DFT results

At the r2SCAN shifted to the HSE06 gap level, rhombohedral AcGa₃(BO₃)₄ (#155) shows an ordinary refractive index at 589 nm of 1.82 and a RI at 589 nm (along c) of 1.76. According to r2SCAN+U, Ce4ReBr5 (C2/m) has a density of states at the Fermi level of 0.34 per eV per atom. According to r²SCAN, NiPd5S (P4/mmm) has a d ln μ/d ln V of the magnetic moment μ of 0.44 and a B of 161 GPa. According to r2SCAN+U, rhombohedral LaCrF₆ (#166) has a μ0M of 0.36 T. According to r²SCAN, Ba4Mg3Ga2 (C2/m) has a plasma frequency of 1.85 eV, a r.m.s. Fermi speed of 2.72 ×10⁵ m/s, a ρ·λ of 43.0 ×10⁻¹⁶ Ω m², a smallest intraband plasma frequency of 1.48 eV, a maximum plasma energy ħω_p of 2.30 eV and a ρ × λ (best axis) of 31.0 ×10⁻¹⁶ Ω m². According to r²SCAN, trigonal Y₂Pd₁₂As₇ (#147) has a ρλ along the worst axis of 32.2 ×10⁻¹⁶ Ω m². According to r²SCAN, orthorhombic CaLaPd₂In₄ (#38) has a compression modulus of 72 GPa. According to r2SCAN shifted to the HSE06 gap, trigonal Tl₂SnF₆ (#164) has a n∞ of 1.73, an electronic contribution to the dielectric constant of 2.98, a 589 nm refractive index of 1.75, a long-wavelength birefringence of 0.025, a birefringence value (Δn) at λ = 589 nm of 0.028 and an Abbe number (νd) of 36.